| Compound | Space group | Case | Theory | Calculated widest gap near the Fermi level [eV] | Calculated gap between filled and empty levels [eV] |
|---|---|---|---|---|---|
| Cd2STe | P3m1 | neutral Te-on-Cd antisite (site 4 of 6), 36-atom cell | M06-2X | 3.229 | 3.229 |